| Formula | Symmetry | Method | Phonon-limited resistivity at 300 K along the most conductive direction (r2SCAN) [μΩ-cm] |
|---|---|---|---|
| Tb2MgGe2 | P4/mbm | r2SCAN | 28.10 |